[PET-OMAD-S (machine-learned potential)] InGaSbBi (R3m), neutral vacant antimony site, pure-element reservoirs, 28-atom supercell: formation energy = 1.30 eV